compound, functional, remark, "core-level Si 2p3/2 binding energy (interior line, about 5 Å deep, from the vacuum level, calibrated to one measured line) [eV]"
Si(111) surface with each topmost Si atom capped by one OH, HSE06 ΔSCF on r2SCAN+rVV10 geometries, an idealized termination, 103.79